Simulation summary

crystal & space group & functional & remark & highest-frequency Γ mode without LO–TO splitting [1/cm] \\
\hline
LaSi$_2$NbO$_8$ & No. 119 & DFT (PBEsol) & without LO-TO splitting & 1031 \\
NaTh$_3$ & No. 221 & DFT (PBEsol) & without LO-TO splitting & 197 \\
Pb$_2$TiSnO$_6$ & No. 38 & DFT (PBE) & without LO-TO splitting & 753 \\
ZrMoN$_2$ & No. 187 & PET-OMAD-S (machine-learned potential) & without LO-TO splitting & 619 \\
HfMoCN & P3m1 & MACE-MPA-0 (machine-learned potential) & without LO-TO splitting & 534 \\
CoPtGeSi & No. 4 & PET-OMat-S (machine-learned potential) & without LO-TO splitting & 376 \\
ZrRuNiSi$_2$ & No. 119 & SevenNet-0 (machine-learned potential) & without LO-TO splitting & 475 \\
ordered ZrNCl$_{0.5}$Br$_{0.5}$ & No. 160 & DFT-LDA & without LO-TO splitting & 620 \\